Calculated properties

diamond cubic silicon, Ge interstitial (Ge_i), charge +1, spin 1/2, about C3v symmetry, nucleus: Si with 4 Si at 2.38 to 2.40 Å and 1 Ge at 2.71 Å, 2.71 Å from the atom with the most spin by PBEsol on HSE06 geometries (remark: this charge is never the stable one; probably depends on the cell's size; the isotropic part lacks core polarization) -> isotropic ²⁹Si hyperfine coupling a -116 MHz, axial ²⁹Si hyperfine coupling b (A∥ = a + 2b) 0.18 MHz